With r²SCAN, we obtain for Pd8GeP2 (C2/m) a reflectance (450 nm) of 47 %, a reflectance (550 nm) of 54 %, a reflectance (633 nm) of 55 % and a reflectance (650 nm) of 56 %.
Calculations on MnZr6Te2 (P-62m) with r²SCAN yield a reflectance (450 nm) of 48 %, a reflectance (550 nm) of 54 %, a reflectance (633 nm) of 56 % and a reflectance (650 nm) of 55 %.
Calculations on Zn4SrBa (Imm2) with r²SCAN yield a reflectance (450 nm) of 61 %, a reflectance (550 nm) of 59 %, a reflectance (633 nm) of 58 % and a reflectance (650 nm) of 57 %.
With r²SCAN, we obtain for AcRuOsSi2 (I-4m2) a reflectance (450 nm) of 39 %, a reflectance (550 nm) of 42 %, a reflectance (633 nm) of 40 % and a reflectance (650 nm) of 40 %.
Calculations on Cu2FeAl (P4/mmm) with r²SCAN yield a reflectance (450 nm) of 65 %, a reflectance (550 nm) of 60 %, a reflectance (633 nm) of 68 % and a reflectance (650 nm) of 68 %.
With r²SCAN, we obtain for CoMnCr2 (Pmmm) a reflectance (450 nm) of 56 %, a reflectance (550 nm) of 53 %, a reflectance (633 nm) of 53 % and a reflectance (650 nm) of 53 %.
Calculations on La2BiSb (R-3m) with r2SCAN+rVV10 yield a reflectance (450 nm) of 39 %, a reflectance (550 nm) of 37 %, a reflectance (633 nm) of 36 % and a reflectance (650 nm) of 36 %.
With r²SCAN, we obtain for CuNi8Sc3 (R3m) a reflectance (450 nm) of 56 %, a reflectance (550 nm) of 60 %, a reflectance (633 nm) of 66 % and a reflectance (650 nm) of 67 %.
With r²SCAN, we obtain for Hf3Zr3CuSb2 (P-62m) a reflectance (450 nm) of 45 %, a reflectance (550 nm) of 51 %, a reflectance (633 nm) of 48 % and a reflectance (650 nm) of 49 %.
Calculations on CsBa2SnS4 (Cmcm) with r2SCAN+rVV10 yield a reflectance (450 nm) of 15 %, a reflectance (550 nm) of 12 %, a reflectance (633 nm) of 11 % and a reflectance (650 nm) of 11 %.
With r²SCAN, we obtain for AlNiAu2 (P4/mmm) a reflectance (450 nm) of 59 %, a reflectance (550 nm) of 58 %, a reflectance (633 nm) of 49 % and a reflectance (650 nm) of 49 %.
Calculations on Pt6Zn5In (Immm) with r²SCAN yield a reflectance (450 nm) of 49 %, a reflectance (550 nm) of 54 %, a reflectance (633 nm) of 57 % and a reflectance (650 nm) of 58 %.